DFT results

Ca<sub>2</sub>P<sub>6</sub>O<sub>17</sub> in P2<sub>1</sub> / r²SCAN+rVV10 / formation energy -2.59 eV per atom
α-B<sub>2</sub>O<sub>3</sub> / derived from HSE06, and from the study of self-trapping (r²SCAN+rVV10, with the carrier's self-interaction removed), with any spin-orbit correction / calculated band gap, with any spin-orbit shift, less the depth of the self-trapped hole's level 6.35 eV
Zr3ON in C2/m / r2SCAN / shear modulus 87 GPa / Young's modulus 225 GPa
HfZr<sub>3</sub>C<sub>4</sub> in Pm-3m, Ca as a dilute alloying solute / r2SCAN / heat of solution of Ca 2.20 eV / heat of solution of Ca at saturation 2.66 eV / change of volume by one atom of Ca 5.7 Å³
AlSbO<sub>3</sub> in R3m, (01-15)-oriented surface / r2SCAN / surface energy 0.88 J/m²
ilmenite-type MgSnO<sub>3</sub>, neutral Sn vacancy, Sn-rich / r2SCAN / formation energy 10.38 eV
ReTe<sub>2</sub>Cl<sub>4</sub> in I-4 / r²SCAN+rVV10 / magnetic moment 0.00 μB per atom
rhombohedral Al<sub>4</sub>C<sub>3</sub>, (11-20)-oriented surface / DD-RSH-CAM, as a correction to r²SCAN / ionisation energy by DD-RSH-CAM 5.14 eV / electron affinity by DD-RSH-CAM 2.82 eV
Ti4Nb3Al9 in P4/mmm, (101) surface / r2SCAN (remark: on the Ti2NbAl5 side of (101), next to Nb and Ti) / energy of NH3's fragments side by side in r2SCAN -2.08 eV
Na<sub>6</sub>ZnZr<sub>3</sub>Si<sub>2</sub>O<sub>8</sub>(PO<sub>4</sub>)<sub>4</sub> in P1 / r²SCAN+rVV10 / volume 12.9 Å³ per atom
MnNi<sub>6</sub>Ge in P4/mmm / r2SCAN / largest atomic moment 3.55 μB / magnetisation 0.85 T / size of the spin polarisation at Fermi level 32 % / lead of parallel spins over the best other order 35 meV per magnetic atom
Cu3TaTe4 in P-43m / HSE06 / calculated least direct gap 2.25 eV / calculated band gap with spin-orbit coupling 1.60 eV
FePd5 in Cmmm, (001) surface / r2SCAN / surface energy 1.77 J/m²
Ca<sub>3</sub>MgTe<sub>4</sub> in P4/mmm / DD-RSH-CAM with spin-orbit coupling / calculated band gap 2.11 eV
TmCuMo<sub>2</sub>O<sub>8</sub> in P2/c / r2SCAN / volume 11.8 Å³ per atom
Th2Ge in I4/mcm / r2SCAN / formation energy -0.64 eV per atom